First-principles data

Within GGA-PBE, ordered Hf₀.₅Ti₀.₅O₂ (#4) (uniaxial strain ∥ [100]: -0.5%) is found to have a longest center-to-vertex distance in the Ti coordination polyhedron of 2.246 Å and an average transverse strain of 0.120 %.

Within GGA-PBE, ordered Hf₀.₂₅Ti₀.₇₅Si (#6) (+0.75% biaxial strain parallel to (001)) is found to have a longest center-to-vertex distance in the Ti coordination polyhedron of 2.839 Å and an ε⊥ (normal to the (001) plane) of -0.635 %.

Within r²SCAN, ordered Zr₀.₄Ti₀.₆N (#12) (uniaxial strain ∥ [001]: +2%) is found to have a longest center-to-vertex distance in the Ti coordination polyhedron of 2.244 Å and an average transverse strain of -0.513 %.

WTi2VS8 (Cmm2) was studied in r²SCAN, where its longest center-to-vertex distance in the Ti coordination polyhedron equals 2.485 Å.

Within GGA-PBE, PbTiO₃ (lead(II) titanate) (#38) (+1% biaxial strain parallel to (001)) is found to have a longest center-to-vertex distance in the Ti coordination polyhedron of 2.001 Å and an ε⊥ (normal to the (001) plane) of -0.655 %.

Within PBE+D3(BJ), ordered Hf₀.₅Ti₀.₅I₄ (#3) (uniaxial strain ∥ [100]: -0.5%) is found to have a longest center-to-vertex distance in the Ti coordination polyhedron of 2.951 Å and an average transverse strain of 0.113 %.

TiSn₃S₄Se₄ (#8) (uniaxial strain ∥ [100]: +1.5%) was studied in r²SCAN, where its longest center-to-vertex distance in the Ti coordination polyhedron equals 2.687 Å and its average transverse strain equals -0.382 %.

ordered Zr₀.₅Ti₀.₅H (#47) (+2% biaxial strain parallel to (010)) was studied in GGA-PBE, where its longest center-to-vertex distance in the Ti coordination polyhedron equals 1.913 Å and its ε⊥ (normal to the (010) plane) equals -1.566 %.

ordered Hf₀.₅Zr₀.₂₅Ti₀.₂₅O₂ (#25) was studied in r²SCAN, where its longest center-to-vertex distance in the Ti coordination polyhedron equals 1.964 Å.

Ti₅SnN₆ (#12) (+3% biaxial strain parallel to (001)) was studied in GGA-PBE, where its longest center-to-vertex distance in the Ti coordination polyhedron equals 2.334 Å and its ε⊥ (normal to the (001) plane) equals -2.108 %.

Ti₂NbMoAl₁₂ (#47) was studied in GGA-PBEsol, where its longest center-to-vertex distance in the Ti coordination polyhedron equals 2.854 Å.

Ti₂HfCN₂ (#44) (uniaxial strain ∥ [100]: -0.5%) was studied in GGA-PBEsol, where its longest center-to-vertex distance in the Ti coordination polyhedron equals 2.207 Å and its average transverse strain equals 0.114 %.

CrTi2VC4 (C2/m) (+1.6% biaxial strain in the (100) plane) was studied in r²SCAN, where its longest center-to-vertex distance in the Ti coordination polyhedron equals 2.155 Å and its ε⊥ (normal to the (100) plane) equals -0.921 %.

Ti₅Mo₂C₃N₄ (#8) (+1.5% biaxial strain parallel to (001)) was studied in GGA-PBEsol, where its longest center-to-vertex distance in the Ti coordination polyhedron equals 2.170 Å and its ε⊥ (normal to the (001) plane) equals -0.995 %.

ordered Hf₀.₂₅Ti₀.₇₅N (#65) was studied in r²SCAN, where its longest center-to-vertex distance in the Ti coordination polyhedron equals 2.160 Å.

Within GGA-PBEsol, TaWTi₂Si₄ (#25) (-2% biaxial strain parallel to (100)) is found to have a longest center-to-vertex distance in the Ti coordination polyhedron of 3.090 Å and an ε⊥ (normal to the (100) plane) of 2.820 %.

Within GGA-PBEsol, TiNiSi₄ (#13) (under an applied pressure of 10 GPa) is found to have a longest center-to-vertex distance in the Ti coordination polyhedron of 2.598 Å and a ΔV/V0 of -6.947 %.

Within GGA-PBEsol, ordered Hf₀.₅Ti₀.₅Si (#11) (-0.8% biaxial strain parallel to (001)) is found to have a longest center-to-vertex distance in the Ti coordination polyhedron of 2.815 Å and an ε⊥ (normal to the (001) plane) of 0.709 %.

ordered Zr₀.₂₅Ti₀.₇₅O₂ (#21) (uniaxial strain ∥ [001]: -1.6%) was studied in GGA-PBE, where its longest center-to-vertex distance in the Ti coordination polyhedron equals 2.089 Å and its average transverse strain equals 0.679 %.

Sr₃SnTi₂O₉ (#65) (+0.8% biaxial strain parallel to (001)) was studied in GGA-PBEsol, where its longest center-to-vertex distance in the Ti coordination polyhedron equals 1.976 Å and its ε⊥ (normal to the (001) plane) equals -0.464 %.

Within GGA-PBEsol, ordered Ti₅Ge₂.₅Si₀.₅ (#38) (+3% biaxial strain parallel to (100)) is found to have a longest center-to-vertex distance in the Ti coordination polyhedron of 3.395 Å and an ε⊥ (normal to the (100) plane) of -1.043 %.

HfTi₂VSi₄ (#25) was studied in r²SCAN, where its longest center-to-vertex distance in the Ti coordination polyhedron equals 3.299 Å.

TiMo (#12) (uniaxial strain ∥ [001]: +1.5%) was studied in LDA, where its longest center-to-vertex distance in the Ti coordination polyhedron equals 3.377 Å and its average transverse strain equals -0.441 %.

ordered TiGe₀.₅Si₁.₅ (#5) (-1.5% biaxial strain parallel to (001)) was studied in GGA-PBEsol, where its longest center-to-vertex distance in the Ti coordination polyhedron equals 2.760 Å and its ε⊥ (normal to the (001) plane) equals 0.459 %.